DFT results

DFT-r2SCAN predicts that interstitial Mg at the threading mixed (a+c) dislocation in GaN (P63mc) (Burgers vector 1/3⟨11-23⟩, line along [0001], glide plane (1-100), lowest core structure found, one defect per 10.4 Å of line) has a distance from Mg to its nearest atom (in the bulk, charge +2) of 2.04 Å and a Löwdin charge of Mg (in the bulk, charge +2) of 1.74 e.
r²SCAN+rVV10 gives a C atom (bonded to 3 H and C; one of 4 alike) of intact adsorbed Hf(NEtMe)4 on clean m-HfO2(-111) (coverage 0.76 per nm²) a bond length C-H of 1.09 Å, a bond length C-C of 1.53 Å and a height above the adsorbate-free surface's top heavy atom of 5.0 Å.
B2GP-PLYP-D3(BJ)//ωB97X-D3(BJ) predicts that the gas-phase dissociative ionization e⁻ + InCl2(NHtBu) → InCl(NHtBu)⁺ + Cl + 2 e⁻ (remark: not checked against measurements) has a thermochemical threshold energy at 0 K of 10.74 eV.
PBEsol ΔSCF on r²SCAN+rVV10 geometries predicts that fluorinated hexagonal La2O3(0001), with 15.0 F per nm² (remark: its lab check passed, but had no case like this; one of several forms of this termination; the surface is metastable, as it has a lower form; the substrate's O line converged slowly) has a core-level O 1s binding energy (interior line, about 6 Å deep, from the vacuum level, calibrated to one measured line) of 534.60 eV.
LAK on r²SCAN geometries gives an In atom (bonded to 6 O; 2.56 Å from the defect) at an O vacancy (charge +2; the missing O was bonded to 3 In and 1 Zn; nearest metals In at 2.2 Å, In at 2.6 Å, Zn at 2.7 Å, In at 2.7 Å and In at 3.3 Å) in amorphous phase of In-Ga-Zn-O with 2:1:1 cation stoichiometry (remark: such values missed their lab check, which had only other elements; a learned potential made the glass; includes a lasting rearrangement of the glass) a quadrupole coupling C_Q of ¹¹⁵In of 254 MHz.
transition-state theory on ωB97M-V with Lindemann falloff predicts that the gas-phase reaction Sc(acac)3 → Sc(CH3C(O)CHC(CH2)O)(acac) + Hacac (Hacac: acetylacetone (enol), acac: acetylacetonate) (remark: this method missed its lab check on main-group rates; the saddle lies below the separated products) has a log10 of an upper bound on the rate constant in s⁻¹ (300 °C, in 100 Pa of N2) of -7.0.
DFT-r2SCAN predicts that an O atom (bonded to 3 In and 1 Zn; 3.22 Å from the defect) at an O vacancy (charge 0; the missing O was bonded to 1 In and 2 Zn; nearest metals In at 1.2 Å, Zn at 2.3 Å, Zn at 2.4 Å, In at 3.0 Å and Zn at 3.1 Å) in amorphous In-Ga-Zn oxide (In:Ga:Zn = 2:1:3) (remark: not checked against measurements; a learned potential made the glass; includes a lasting rearrangement of the glass; with the core hole its sign may differ) has an initial-state O 1s binding-energy shift (relative to its element's mean in the defect-free film) of 0.20 eV and an initial-state O 1s binding-energy shift (relative to the same atom without the defect) of 0.31 eV.
DFT-r2SCAN gives missing O atom near the interface of a HfO2 film on Si(001) (2.6 Å into the amorphous HfO2 from interface 2, the lower (001) face of Si against HfO2, at a site bonded to 3 Hf, Fermi level at the VBM of Si, against O2 molecules) (remark: one site in one model; a lower structure may be missing; not checked against measurements) a formation energy (charge +2) of 4.05 eV.
harmonic transition-state theory on RPBE//rev-vdW-DF2 gives the Ti(C2H5)Br3* → Ti(C2H4)Br3* + H* step on the Al-terminated γ-TiAl(110) slab (remark: further bonds break past the saddle) a log10 of the forward rate constant in s⁻¹ (200 °C) of 4.4, a log10 of the forward rate constant in s⁻¹ (300 °C) of 5.9, a log10 of the forward rate constant in s⁻¹ (400 °C) of 7.0 and a log10 of the backward rate constant in s⁻¹ (300 °C, per site at unit coverages) of 7.4.
RPBE ΔSCF on r²SCAN+rVV10 geometries gives a Cl atom (in CH3Cl2Si; bonded to Si) of reacted SiMeCl3 (split into CH3Cl2Si (on Ir) and Cl (on Ir)) on bare Ir(111) slab (coverage 0.98 per nm²) (remark: not checked against measurements; other products may be lower) a core-level Cl 2p3/2 binding-energy shift (relative to Cl bonded to Si in gaseous SiMeCl3, after adding the adsorbate-free surface's work function) of -2.07 eV.
r²SCAN-D4//ωB97X-D3(BJ) predicts that the gas-phase dissociative ionization e⁻ + Ga(CH2SiMe3)Cl2 → GaCl2 + CH2SiMe3⁺ (rearranged) + 2 e⁻ (remark: not checked against measurements) has a thermochemical threshold energy at 0 K of 9.62 eV.
PBE0-D3(BJ)/SMD//B3LYP-D4 gives the aqueous oxidation of the Ge-Si bond of GeH2(SiH3)-SiH3 (a cluster model of SiGe) by peracetic acid with HF (3 further explicit waters, etchant at 1 mol/L, its parts already together, one-step oxidation) (remark: this method missed its lab check; ωB97M-V's barriers for Ge and SiGe are far above those from measured etch rates) a Gibbs energy barrier at 25 °C (largest rise from the reactants or any minimum reached first) of 97.4 kJ/mol and a log10 of the Eyring rate per bond in s⁻¹ (25 °C, 1 mol/L of preassociated etchant) of -4.3.
HSE06 on r²SCAN geometries gives an O atom (bonded to 3 Ga at 1.86 to 2.16 Å) in amorphous Ga2O3 (defect-free, quenched sample 4) (remark: such values missed their lab check; a learned potential made the glass) a quadrupole coupling C_Q of ¹⁷O of 3.54 MHz.
DFT-r2SCAN gives Se on Cu's site at the extrinsic stacking fault on (111) in Cu (Fm-3m) (remark: this method missed its lab check) a change in the fault energy per 1% of sites (estimated for a dilute random solution) of -14.6 mJ/m².
a collision-limit estimate on CCSD(T)//PBE0-D3(BJ) predicts that the gas-phase reaction Zr(NMe2)2(OiPr)2 → Zr(NMe2)2(OiPr) + OiPr (remark: not checked against measurements) has a log10 of an upper bound on the high-pressure rate constant in s⁻¹ (200 °C) of -34.6, a log10 of an upper bound on the high-pressure rate constant in s⁻¹ (300 °C) of -25.1 and a log10 of an upper bound on the high-pressure rate constant in s⁻¹ (400 °C) of -18.4.
ωB97M(2)//PBE0-D3(BJ) predicts that the gas-phase reaction [ZnCl(SMe)]2 → 2 ZnCl(SMe) (remark: not checked against measurements) has a dissociation enthalpy at 298 K of 131.2 kJ/mol.